Formula  Space group  System  Functional  Remark  Result
Al4V5(110) slab  I4/mmm  t_film = 18.4 Å  r²SCAN+D3(BJ)  doubtful: it includes the strain energy of another functional's geometry  surface energy γ 2.28 J/m²
Mo3WSe4S4  Cm  -  GFN1-xTB (tight binding)  -  calculated energy gap 1.31 eV
YNbIr2Sb2  Pmn21  (010) surface, 9.0 Å film  PBEsol  -  EA 3.48 eV
Sc2PdZn6  C2/m  -  SevenNet-0 (machine-learned potential)  doubtful: it relaxed to a cell whose proportions differ from the given one's by over 8%  average volume per atom 17.0 Å³ per atom